DFT results

compound, symmetry, system, method, remark, result
MgNi2O4, I4_1/a, -, r2SCAN meta-GGA, -, nearest neighbours (Ni–O) 1.87 Å; nearest neighbours (Mg–O) 1.96 Å
HfSnS3, Pnma, Sn-on-Hf antisite, r²SCAN+rVV10 with HSE06 band edges, -, emission width at 300 K (hole capture at charge -1) 0.37 eV
HfNb3O6, R-3, "Nb vacancy, in the growth that favours it most", r²SCAN with HSE06 band edges, further charges may be stable, formation energy with Fermi level in mid gap 3.35 eV
Ba2(BO3)Br, P-3m1, "Pr on Ba's site, site 2d at 1/3 2/3 0.07", r²SCAN with HSE06 band edges, further charges may be stable, zero phonon line (hole capture at charge 0) 4.28 eV; relaxation energy (hole capture at charge 0) 1.32 eV; mean phonon energy (hole capture at charge 0) 41 meV; lower bound on the Huang Rhys factor (hole capture at charge 0) 31.8; classical barrier to nonradiative capture (hole capture at charge 0) 1.67 eV; emission peak if radiative (hole capture at charge 0) 2.97 eV
orthorhombic TaNi3, -, "(010) surface, outermost layer half a layer of Ni, subsurface TaNi", r2SCAN meta-GGA, -, tensile surface stress averaged over directions 2.3 N/m
Ge0.875Cu0.125Se, Pnma, chemically disordered alloy, r²SCAN+rVV10, "The cell didn't keep the structure that is given, since its atoms moved up to 0.9 Å from their sites, so its values are those of a distorted form", mean lengths of the given structures bonds (Ge–Se) 2.55 Å; mean lengths of the given structures bonds (Cu–Se) 2.35 Å
Ba3As14, P21/c, "Ge on As's site, site 4e at 0.29 0.5 0.19", DD-RSH-CAM, -, transition level above valence band (+1/-1) 0.53 eV; transition level below conduction band (+1/-1) 1.29 eV
Na2MgPb, P63/mmc, "(10-11) surface, ending in Na over NaMg", r2SCAN meta-GGA, -, work function 2.69 eV
(In0.625Gd0.375)2O3, Ia-3, chemically disordered alloy, r2SCAN meta-GGA, -, energy of formation -2.51 eV per atom
titanium pyroarsenate, C2/c, interstitial As, r²SCAN with HSE06 band edges, further charges may be stable, zero phonon line (hole capture at charge +1) 2.37 eV; relaxation energy (hole capture at charge +1) 1.48 eV; mean phonon energy (hole capture at charge +1) 45 meV; lower bound on the Huang Rhys factor (hole capture at charge +1) 33.1; classical barrier to nonradiative capture (hole capture at charge +1) 0.13 eV; emission peak if radiative (hole capture at charge +1) 0.89 eV
monazite-type strontium selenate, -, "substitutional N on the O site, 4e Wyckoff site, (x, y, z) = (0.33, 0.61, 0.02)", r²SCAN with HSE06 band edges, further charges may be stable, transition level below conduction band (+3/+1) 4.58 eV; transition level above valence band (+1/0) 2.28 eV; transition level below conduction band (+1/0) 3.69 eV; transition level above valence band (0/-1) 3.33 eV; transition level below conduction band (0/-1) 2.63 eV
YCrB4, Pbam, "(010) surface, outermost layer 2 B, subsurface Y", r2SCAN meta-GGA, -, tensile surface stress averaged over directions 0.3 N/m